{"formula": "bixbyite In₂O₃", "sg": "Ia3̄, no. 206", "case": "rhodium-on-indium substitution (Rh_In), S6-symmetric In site, neutral", "xc": "r²SCAN", "off-centre shift of rhodium relative to the lattice site [Å]": 0.00}